r2SCAN+rVV10 predicts that hexagonal MoSe2(0001) with an antifluorite Na2O(111) overlayer has a W_sep of 0.343 J m-2, a shortest interatomic distance across the interface of 2.94 Å and an interface dipole Δ of -1.29 eV.
r2SCAN+rVV10 gives I4/mmm Bi2O2Te(101) on Cmcm CaSO4(100) a W_sep of 0.268 J m-2, a shortest interatomic distance across the interface of 2.96 Å and an interface dipole Δ of -0.132 eV.
a dielectric-dependent hybrid+SOC gives the LaScO3/KxNa1−xTaO3 (x = 0.5) interface, (001) orientation, at the in-plane lattice constant of K0.5Na0.5TaO3 (remark: this method failed a lab check: barrier for electrons) an electron barrier from LaScO3 into K0.5Na0.5TaO3 of -2.48 eV.
r2SCAN+rVV10 with HSE06 band edges predicts that the tetragonal BaSe3(101)/InSe(0001) (P-6m2) heterojunction, coincidence cell 2 has a hole barrier from BaSe3 into InSe of 0.462 eV and an electron barrier from InSe into BaSe3 of 1.22 eV.
r2SCAN predicts that Ti3VC4 (Pm-3m) has a magnetic moment of 0.00 μB/atom.
r2SCAN+rVV10 gives 1L-Mg(OH)2/1L-GaGeTe an E_bind of 12.3 meV/Å², an interface spacing of 2.66 Å and an interface dipole Δ of -0.139 eV.
r2SCAN+rVV10 with HSE06 band edges predicts that monolayer WSe2 on PtTe (remark: this method failed a lab check: a barrier's change between two contacts, against spectra) has an n-SBH of 1.25 eV and a p-SBH of 0.499 eV.
As measured, the interface of HfO2 with GaAs has a valence band offset of 2.1 eV (GaAs's edge is the higher, photoemission) and a conduction band offset of 1.9 eV (in size). r2SCAN+rVV10 with HSE06 band edges predicts that the cubic HfO2(110)/cubic GaAs(110) heterojunction has a hole barrier from HfO2 into GaAs of -2.61 eV and an electron barrier from GaAs into HfO2 of 1.52 eV.